According to r2SCAN+U, Bi<sub>2</sub>CuFeO<sub>6</sub> (P2<sub>1</sub>/c, monoclinic) has a net magnetic moment of 0.30 μB per atom.
At the DFT (PBEsol) level, CsCl-type CoAl shows a net magnetic moment of 0.00 μB per atom.
At the r2SCAN+rVV10 level, MgZn<sub>2</sub>P<sub>2</sub> (P-3m1, trigonal) shows a density of 4.21 g/cm³, an energy above competing phases of -36 meV/atom and a cohesive energy of 2.94 eV/atom.
According to r2SCAN meta-GGA, Th2CuC2 (I4/mmm) has a volume of 17.9 Å³ per atom.
According to PBE0, Ba5Dy8Zn4O21 (I4/m) has an electronic permittivity of 3.96.
At the G0W0 from HSE06, with spin-orbit coupling where it matters, at 300 K level, Ga3AlSb4 (P-43m) (start: HSE06, carriers: holes) shows a density-of-states mass of the holes by G0W0 of 0.50 mₑ.
According to r2SCAN meta-GGA, PbSnTe<sub>2</sub> (R-3m, rhombohedral) has a shear modulus of 28 GPa and a Young's modulus of 70 GPa.
At the AMSET without the carriers' screening of phonons (r2SCAN's bands fitted to HSE06's, with spin-orbit coupling) level, ottemannite Sn<sub>2</sub>S<sub>3</sub> (Pnma, orthorhombic) shows a mobility of holes at 600 K by AMSET of 7 cm²/(V s), a peak power factor with holes at 600 K by AMSET of 6.4 μW/(cm K²), a Seebeck coefficient with 10¹⁹ holes per cm³ at 600 K by AMSET of 417 μV/K, a peak figure of merit with holes at 600 K for an assumed lattice of 0.31, a mobility of holes at 600 K by AMSET along the second-best axis of 8 cm²/(V s) and a rate at which polar phonons scatter holes in the pure crystal at 600 K of 276.1 per ps.